| crystal | space group | case | functional | result | experiment |
|---|---|---|---|---|---|
| NaMgBi intermetallic | P4/nmm, No. 129 | - | PBEsol+D3(BJ)-ATM | elastic stiffness c33 53.47 GPa; elastic stiffness c44 9.42 GPa; Poisson's ratio (Hill) 0.284; aggregate compressional wave velocity VP 3.051 km/s; transverse acoustic velocity vT in polycrystalline form 1.676 km/s; Debye temperature (elastic) 185.7 K | - |
| silicon carbide (SiC) | P3m1, No. 156 | - | GFN1-xTB (tight binding) | elastic stiffness c33 451.9 GPa; elastic stiffness c44 115.4 GPa; Poisson's ratio (Hill) 0.228; estimated Vickers hardness (empirical correlation) 20.43 GPa; aggregate compressional wave velocity VP 11.42 km/s; transverse acoustic velocity vT in polycrystalline form 6.775 km/s | SiC (phase not stated): Knoop hardness 2480 kgf/mm² (nominal value), transverse speed of sound 7220 m/s (ceramic, sintered, high density plate, ultrasound); SiC (α, P63mc): Poisson's ratio 0.19 (ceramic), longitudinal speed of sound 12200 m/s (ceramic) |
| ordered Ga0.5Al0.5P | P3m1, No. 156 | - | DFT-PBEsol | elastic stiffness c33 180.4 GPa; elastic stiffness c44 38.47 GPa; Poisson's ratio (Hill) 0.265; estimated Vickers hardness (empirical correlation) 7.209 GPa; aggregate compressional wave velocity VP 6.781 km/s; transverse acoustic velocity vT in polycrystalline form 3.836 km/s | - |
| gadolinium lutetium oxide GdLuO3 | P3m1, No. 156 | - | DFT-PBE | elastic stiffness c33 172.1 GPa; elastic stiffness c44 74.86 GPa; largest local spin magnetic moment μ_spin 6.767 Bohr magnetons; Poisson's ratio (Hill) 0.384; aggregate compressional wave velocity VP 4.511 km/s; transverse acoustic velocity vT in polycrystalline form 1.958 km/s | - |
| ScAlN2 | P4/mmm | - | DFT-PBE | elastic stiffness c33 368.7 GPa; elastic stiffness c44 196.4 GPa | - |
| ordered InP0.6As0.4 | I-4m2, No. 119 | - | DFT (r2SCAN) | elastic stiffness c33 91.59 GPa; elastic stiffness c44 42.47 GPa; Poisson's ratio (Hill) 0.285; estimated Vickers hardness (empirical correlation) 4.832 GPa; aggregate compressional wave velocity VP 4.589 km/s; transverse acoustic velocity vT in polycrystalline form 2.515 km/s | - |
| HfTiSe4 | P-3m1 | on the lattice of HfTiS4 | PBE+D3(BJ) | elastic stiffness c33 139.6 GPa; elastic stiffness c44 42.14 GPa; Poisson's ratio (Hill) 0.244 | - |
| In2BAs3 | P3m1, No. 156 | - | DFT-PBE | elastic stiffness c33 138.9 GPa; elastic stiffness c44 26.78 GPa; Poisson's ratio (Hill) 0.312; estimated Vickers hardness (empirical correlation) 3.745 GPa; aggregate compressional wave velocity VP 4.153 km/s; transverse acoustic velocity vT in polycrystalline form 2.171 km/s | - |
| beta-gallium(II) sulfide | - | - | DFT (LDA) | elastic stiffness c33 41.45 GPa; elastic stiffness c44 10.65 GPa; Poisson's ratio (Hill) 0.247 | C33 36.4 GPa (β, neutron scattering), C44 9.96 GPa |
| cadmium sulfide (CdS) | P63mc, No. 186 | on the lattice of CdSe | DFT-PBEsol | elastic stiffness c33 64.64 GPa; elastic stiffness c44 17.21 GPa; Poisson's ratio (Hill) 0.247; aggregate compressional wave velocity VP 3.686 km/s; transverse acoustic velocity vT in polycrystalline form 2.137 km/s; Debye temperature (elastic) 231.8 K | unstrained CdS (P63mc): Debye temperature 219 K; unstrained CdS (hexagonal, P63mc): C44 14.7 GPa (single crystal, 293 K, ultrasonic), Poisson's ratio 0.38 (293 K, polycrystal average from single-crystal data); unstrained CdS (wurtzite, P63mc): C33 91.8 GPa, longitudinal speed of sound 4.24 km/s, transverse speed of sound 1.84 km/s |
| ordered CdS0.5Te0.5 | R3m, No. 160 | - | RPBE | elastic stiffness c33 64.39 GPa; elastic stiffness c44 11.94 GPa; Poisson's ratio (Hill) 0.330; aggregate compressional wave velocity VP 3.315 km/s; transverse acoustic velocity vT in polycrystalline form 1.670 km/s; Debye temperature (elastic) 174.8 K | - |
| YPd2Si2 | I4/mmm | - | DFT-PBE | elastic stiffness c33 216.0 GPa; elastic stiffness c44 65.01 GPa; Poisson's ratio (Hill) 0.321; aggregate compressional wave velocity VP 5.435 km/s; transverse acoustic velocity vT in polycrystalline form 2.791 km/s; Debye temperature (elastic) 360.1 K | - |
| sodium yttrium fluoride (NaYF4) | R-3m, No. 166 | on the lattice of NaInF4 | DFT (LDA) | elastic stiffness c33 107.8 GPa; elastic stiffness c44 40.06 GPa; Poisson's ratio (Hill) 0.294; aggregate compressional wave velocity VP 5.926 km/s; transverse acoustic velocity vT in polycrystalline form 3.199 km/s; Debye temperature (elastic) 464.5 K | - |
| rutile tungsten dioxide | P42/mnm, No. 136 | - | DFT (r2SCAN) | elastic stiffness c33 550.1 GPa; elastic stiffness c44 160.9 GPa; Poisson's ratio (Hill) 0.279 | - |
| chalcopyrite MgSnAs2 | I-42d | - | vdW-DF | elastic stiffness c33 56.76 GPa; elastic stiffness c44 28.22 GPa; Poisson's ratio (Hill) 0.274; aggregate compressional wave velocity VP 4.093 km/s; transverse acoustic velocity vT in polycrystalline form 2.283 km/s; Debye temperature (elastic) 242.8 K | - |
| lanthanum copper titanium oxide LaCuTi2O6 | P4/mmm, No. 123 | - | DFT-PBE | elastic stiffness c33 291.5 GPa; elastic stiffness c44 39.60 GPa | - |
| InGa2NAs2 | P3m1, No. 156 | - | DFT (r2SCAN) | elastic stiffness c33 170.1 GPa; elastic stiffness c44 33.77 GPa; Poisson's ratio (Hill) 0.409; estimated Vickers hardness (empirical correlation) 2.240 GPa | - |
| sulfur (S) | P3121, No. 152 | - | DFT-PBE | elastic stiffness c33 95.60 GPa; elastic stiffness c44 1.18 GPa; Poisson's ratio (Hill) 0.257 | S (amorphous, glassy): Poisson's ratio 0.379 (273 K) |
| indium monosulfide (InS) | P63/mmc, No. 194 | - | PBE+D3(BJ) | elastic stiffness c33 40.67 GPa; elastic stiffness c44 10.32 GPa; Poisson's ratio (Hill) 0.273 | - |
| ordered Al0.25In0.75P0.25Sb0.75 | R3m, No. 160 | - | DFT (LDA) | elastic stiffness c33 100.5 GPa; elastic stiffness c44 22.43 GPa; Poisson's ratio (Hill) 0.288; estimated Vickers hardness (empirical correlation) 3.976 GPa; aggregate compressional wave velocity VP 4.070 km/s; transverse acoustic velocity vT in polycrystalline form 2.222 km/s | - |
| wurtzite magnesium telluride | - | - | DFT (LDA) | elastic stiffness c33 60.24 GPa; elastic stiffness c44 10.09 GPa; Poisson's ratio (Hill) 0.364; aggregate compressional wave velocity VP 3.740 km/s; transverse acoustic velocity vT in polycrystalline form 1.728 km/s; Debye temperature (elastic) 181.6 K | - |
| 2H-Si0.5Ge0.5 | - | - | DFT-PBE | elastic stiffness c33 179.0 GPa; elastic stiffness c44 44.38 GPa; Poisson's ratio (Hill) 0.200; estimated Vickers hardness (empirical correlation) 8.399 GPa; aggregate compressional wave velocity VP 6.238 km/s; transverse acoustic velocity vT in polycrystalline form 3.819 km/s | - |
| cesium gallium fluoride CsGaF4 | I-4m2, No. 119 | - | DFT-PBEsol | elastic stiffness c33 21.45 GPa; elastic stiffness c44 7.92 GPa | - |
| sodium magnesium phosphide NaMgP | P4/nmm, No. 129 | - | PBEsol+D3(BJ)-ATM | elastic stiffness c33 83.15 GPa; elastic stiffness c44 19.01 GPa; Poisson's ratio (Hill) 0.249; aggregate compressional wave velocity VP 6.037 km/s; transverse acoustic velocity vT in polycrystalline form 3.491 km/s; Debye temperature (elastic) 423.9 K | - |